When Rh on Hf's site in monoclinic HfO2 [P21/c] (net spin 3 μB at charge +2 and 2 μB at charge +1) is calculated with HISS (remark: the same atoms are lower as another defect; the spin is unsure; a lower electronic state was found; such values missed their lab check), the relaxation energy in charge state +2, from the equilibrium geometry of charge state +1 is 1.22 eV, the Huang-Rhys parameter for charge state +2, from the relaxed geometry of charge state +1 is 37, the effective harmonic phonon energy of the q = +2 potential energy curve in the +2/+1 configuration coordinate diagram is 28 meV, the relaxation energy in charge state +1, from the equilibrium geometry of charge state +2 is 1.33 eV, the Huang-Rhys parameter for charge state +1, from the relaxed geometry of charge state +2 is 38 and the effective harmonic phonon energy of the q = +1 potential energy curve in the +2/+1 configuration coordinate diagram is 30 meV.

When interstitial N in beta-Si3N4 [P63/m] (net spin 1 μB at charge -2 and 0 μB at charge -3, in a metastable form at charge -2) is calculated with DD-r2SCAN (remark: one charge is never the lowest (negative U); an unsure charge correction; such values missed their lab check), the relaxation energy in charge state -2, from the equilibrium geometry of charge state -3 is 0.97 eV, the Huang-Rhys parameter for charge state -2, from the relaxed geometry of charge state -3 is 15, the effective harmonic phonon energy of the q = -2 potential energy curve in the -2/-3 configuration coordinate diagram is 58 meV, the relaxation energy in charge state -3, from the equilibrium geometry of charge state -2 is 1.03 eV, the Huang-Rhys parameter for charge state -3, from the relaxed geometry of charge state -2 is 15 and the effective harmonic phonon energy of the q = -3 potential energy curve in the -2/-3 configuration coordinate diagram is 63 meV.